Calculated properties

* O-decorated Σ5 (310)[001] symmetric tilt grain boundary in bcc Mo, interstitially segregated, 3.19 solute atoms per square nanometre: r2SCAN d$_{min}$(O-Mo) 2.10 Å, Bader charge q$_{B}$ of the O impurity -1.25 e, expansion normal to the boundary relative to the clean boundary 0.09 Å